Compound, Space group, System, Functional, Result, experimental value
cubic SnNiRhMn, "F4̄3m, No. 216", -, GGA-PBE, magnetization M 1.07 μB per atom, "SnNiRhMn (L2_1 Heusler, Fm-3m): saturation moment per atom = 1.01 μB"
AgAlTe2O8, P2/c, -, PET-MAD-S 1.6 (machine-learned potential), bulk modulus B 121 GPa, -
Ge2CO6, C222, -, r²SCAN+rVV10, computed energy gap 4.26 eV, -
rhombohedral Ti₄WC₅, "R3̄m, No. 166", (101̄0) in-plane biaxial strain of +2%, PET-OMAD-S (machine-learned potential), elastic strain energy 12.42 meV/atom; ⟨σ_∥⟩ (tension positive) 9.791 GPa, -